First-principles data

* cubic CaZrF6 (Fm-3m): PET-MAD-S 1.6+D3(BJ) (machine-learned potential) ΔE_f -4.12 eV per atom
* MgTaCu2 (P4/mmm): DFT (PBEsol) lowest zone-center optical phonon frequency (negative if imaginary) 138.7 cm⁻¹, e-ph resistivity at 300 K (I ∥ ab) 13.62 μΩ·cm, phonon resistivity ρ_ph parallel to c at T = 300 K 28.15 μΩ·cm, electron-phonon interaction constant lambda 0.671, electron mean free path (EMFP) at 300 K 6.269 nm